With PBEsol, we obtain for the Co-Rh-Pt-Ni compound CoRh4PtNi2 (Cm) a density of states within about 0.4 eV of the Fermi level of 1.449 states/eV per atom, a spin polarisation near the Fermi level of -14.41 %, a largest spin moment on one atom of 1.832 μB and an energy of mixing from Co5PtNi2 and Rh5PtNi2 in the Cm structure of 11.13 meV/atom.
With optB88-vdW, we obtain for GeLaPd2Sb (Cmme) a density of states within about 0.4 eV of the Fermi level of 0.453 states/eV per atom.
With LDA, we obtain for Cd substituting for Ga (site 1 of 3) in Ca-Au-In-Ga compound Ca2Au3InGa4 (P-4m2) (doped with 12.5% cadmium) a density of states within about 0.4 eV of the Fermi level of 0.422 states/eV per atom.
With r²SCAN+rVV10, we obtain for a neutral S vacancy (site 7 of 8) in SnNb2MoS8 (P3m1) (36-atom cell) (remark: doubtful) a density of states within about 0.4 eV of the Fermi level of 0.340 states/eV per atom, a spin polarisation near the Fermi level of -20.09 %, a net spin moment of the cell of 6.4 μB and a largest spin moment on one atom of 0.489 μB.
With WC, we obtain for rock-salt CCo a density of states within about 0.4 eV of the Fermi level of 0.822 states/eV per atom.
Calculations on the neutral Ca vacancy (13-fold site) in Ca-Zn-Al compound Ca6ZnAl (C2/m) (32-atom supercell) with r²SCAN yield a density of states within about 0.4 eV of the Fermi level of 0.817 states/eV per atom.
Calculations on lanthanum iridium tin antimonide (La2Ir4Sn3Sb) (C222) with r²SCAN yield a density of states within about 0.4 eV of the Fermi level of 0.455 states/eV per atom.
With HSE06, we obtain for Zr substituting for Ti (next to 12 Co and 4 Ti) in Ti3NbCo8 (Cm) (1 in 9) a density of states within about 0.4 eV of the Fermi level of 0.901 states/eV per atom.
With vdW-DF2, we obtain for Pt4S4Se3Te (Pm) a density of states within about 0.4 eV of the Fermi level of 0.198 states/eV per atom.
With r²SCAN, we obtain for the Mn-Fe-Ni compound Mn2Fe2Ni3 (Imm2) a density of states within about 0.4 eV of the Fermi level of 0.721 states/eV per atom, a spin polarisation near the Fermi level of -55.17 % and a largest spin moment on one atom of 3.611 μB.
Calculations on Mo3NbS4Se4 (Pmm2) with GFN1-xTB (tight binding) (remark: doubtful: it relaxed to a cell whose proportions differ from the given one's by over 8%) yield a density of states within about 0.4 eV of the Fermi level of 0.394 states/eV per atom.
With SCAN+rVV10, we obtain for the neutral Al vacancy (12-fold site) in cobalt aluminum silicide (CoAl6Si2) (P31m) (27-atom supercell) a density of states within about 0.4 eV of the Fermi level of 0.310 states/eV per atom.